Formula  Space group  Method  Formation energy referenced to the Cm phases of SnSi2 and SnGe2 [meV/atom]
Sn4Si7Ge  Cm, no. 8  PBEsol  3.485